Simulation summary

Within MACE-MPA-0 (machine-learned potential), PdFeS2 (No. 187) (with the lattice vectors of VPdS2) is found to have a bulk modulus B_0 of 57 GPa. ZnCd4SeTe4 (No. 119) was studied in PET-OMAD-S (machine-learned potential), where its bulk modulus B_0 equals 43 GPa. La3Pd4Cu4 (Immm) was studied in PBEsol, where its bulk modulus B_0 equals 100 GPa. SnPdCu4 (No. 5) was studied in HSE06, where its bulk modulus B_0 equals 125 GPa. Co2Ni (No. 227) (with the lattice vectors of RhCo2) was studied in MACE-MPA-0 (machine-learned potential), where its bulk modulus B_0 equals 147 GPa. Within PET-OMat-S+D3(BJ) (machine-learned potential), Cs2NaInClF5 (I4mm) is found to have a bulk modulus B_0 of 30 GPa. Au3Pt4 (No. 146) was studied in EAM (force field), where its bulk modulus B_0 equals 227 GPa. In3AuCa (No. 107) was studied in PBEsol, where its bulk modulus B_0 equals 58 GPa. Within PET-OMat-S (machine-learned potential), Bi2Sc6SbS3 (No. 12) is found to have a bulk modulus B_0 of 75 GPa. Within LDA, AlCu2Ti (No. 225) is found to have a bulk modulus B_0 of 164 GPa. Within PBEsol, PbNi9Fe2 (No. 123) (with the lattice vectors of Fe2Ni9Ge) is found to have a bulk modulus B_0 of 272 GPa. Within r²SCAN, MgBa5 (No. 65) is found to have a bulk modulus B_0 of 10 GPa. Ni5Ir4Ru (No. 156) was studied in PET-OMat-S (machine-learned potential), where its bulk modulus B_0 equals 252 GPa. MnMg3O4 (No. 47) was studied in PET-OMat-S (machine-learned potential), where its bulk modulus B_0 equals 145 GPa. Al was studied in PBEsol, where its bulk modulus B_0 equals 83 GPa. Experimentally, it has a bulk modulus of 75 GPa (pure, soft). Within r²SCAN, TiIrGa (P63/mmc) is found to have a bulk modulus B_0 of 199 GPa.